Simulation summary

Q: What does rev-vdW-DF2 give for Ir(211): cyclo[CCHCH(O)CHCHCH]* → cyclo[CCCH(O)CHCHCH]* + H*?
A: The C-H bond length in the transition state (breaking bond) is 1.49 Å, the transition-state imaginary-mode wavenumber with immobile slab atoms, sign dropped is 737 1/cm, the net charge on the adsorbate at the saddle point (Bader partitioning) is -0.78 e and the ΔZPE‡ (forward) is -0.17 eV.